Computed values

Q: What does r2SCAN+rVV10 give for TaIrSe4 (Pmn21)?
A: The energy above the hull (EAH) is 0.0 meV per atom, the crystal binding energy relative to isolated atoms is 5.21 eV/atom, the density is 8.70 g/cm³ and the E$_{form}$ (SOC) is -0.743 eV/atom.

Q: What does r2SCAN give for the BiGaAl$_{2}$O$_{6}$(001) surface (C2/c) (outermost layer O, subsurface O and Al, from the bulk band edges)?
A: The E$_{vac}$ − E$_{CBM}$ is 3.39 eV.

Task: estimate the HSE06 result for the (011) surface of CuCrHfS4 (Imma) (ending in half a plane of Cr over Cu, from the bulk band edges).
Answer: ionization potential 5.18 eV

Q: What does r2SCAN+rVV10 with HSE06 band edges give for Hg on Cd's site in Hg3CdS4 (I-42m) (in the growth that favours it most)?
A: The E$_{form}$ (E$_{F}$ at midgap) is 0.06 eV.

Task: estimate the r2SCAN with HSE06 band edges result for the point defect $\mathrm{V_{Ag}}$ in Ag$_{2}$GaBS$_{4}$ (I$\bar{4}$) (Wyckoff 2c, x = 0, y = 0.5, z = 0.25, in the chemical potential limit that most favors the defect).
Answer: E$_{form}$ (E$_{F}$ at midgap) -0.15 eV

Task: estimate the r2SCAN result for the AgInTiS$_{3}$(001) surface (Cmcm) (outermost layer a half layer of AgInS, subsurface S).
Answer: surface energy 0.33 J/m2

Task: estimate the r2SCAN result for the GdLuO$_{3}$(001) surface (Pnma) (outermost layer 2 O, subsurface O).
Answer: empty surface state depth below E$_{C}$ 0.68 eV and tensile surface stress τ averaged over in-plane directions 2.7 N/m

Task: estimate the r2SCAN with HSE06 band edges result for the point defect $\mathrm{Ba_{i}}$ in hexagonal perovskite Ba$_{5}$Ta$_{4}$O$_{15}$.
Answer: transition level ε(1+/0) measured from the VBM 4.52 eV and transition level ε(1+/0) measured down from the CBM 0.01 eV

Task: estimate the PBE0 result for the $\mathrm{F_{O}}$-$\mathrm{Ti_{Hf}}$ associate in hafnon (HfSiO$_{4}$) (remark: the host may rearrange around F_O(-1)).
Answer: association energy (isolated defects minus complex) for $\mathrm{F_{O}}$[1-] + $\mathrm{Ti_{Hf}}$[2-] → ($\mathrm{F_{O}}$–$\mathrm{Ti_{Hf}}$)[3-] -0.92 eV

Q: What does r2SCAN with HSE06 band edges give for the point defect $\mathrm{N_{O}}$ in Mg$_{2}$ZnO$_{3}$ (Cmc2$_{1}$) (Wyck. 4a, frac. coords. 0 0.33 0.89)?
A: The E$_{ZPL}$ (hole capture, initial charge -1) is 2.58 eV, the Franck–Condon shift for hole capture at charge -1 is 0.76 eV, the average phonon energy for hole capture in charge state -1 is 61 meV, the lower bound to the Huang-Rhys S factor for hole capture at a centre in charge state -1 is 12.5, the classical hole capture barrier (q = -1) is 1.09 eV and the peak emission energy E$_{em}$ for hole capture at charge -1 (if radiative) is 1.82 eV.

Q: What does r2SCAN+U give for the Ba$_{2}$CoO$_{4}$(001) surface (Pnma) (outermost layer Ba, subsurface 2 O)?
A: The perpendicular relaxation of the outermost barium atoms away from the slab's central plane is -0.16 angstrom.

Q: What does r2SCAN with HSE06 band edges give for the point defect $\mathrm{Y_{La}}$ in LaY$_{7}$O$_{12}$ (C2/c) (remark: Its formation energy is below zero at every Fermi level, so either the crystal takes up this defect in bulk, or a competing phase that would limit it isn't listed)?
A: The transition level ε(0/1-) measured from the VBM is 5.12 eV and the transition level ε(0/1-) measured down from the CBM is 0.45 eV.

Task: estimate the r2SCAN+rVV10 result for YOBr (P4/nmm).
Answer: lattice strain on going from bulk to free-standing monolayer -0.4 %, bulk interlayer spacing 8.22 angstrom and shortest distance between atoms in adjacent layers 3.83 angstrom

Task: estimate the r2SCAN result for the BaUO$_{4}$(001) surface (Pbcm) (outermost layer BaO, subsurface O, from the bulk band edges).
Answer: ionization potential 4.31 eV

Task: estimate the HSE06 result for As on B's site next to C on As's site in cubic BAs (F-43m) (remark: As_B–C_As(+1) can rearrange into a lower defect; As_B–C_As can rearrange into a lower defect).
Answer: spin magnetic moment in the +1 charge state 0 μB

Q: What does r2SCAN+rVV10 give for the Pb$_{2}$PdBr$_{6}$(111) surface (P2$_{1}$/c) (outermost layer Br, subsurface Br and Br)?
A: The occupied surface-state energy relative to the VBM is 0.16 eV and the tensile surface stress τ averaged over in-plane directions is 0.4 N/m.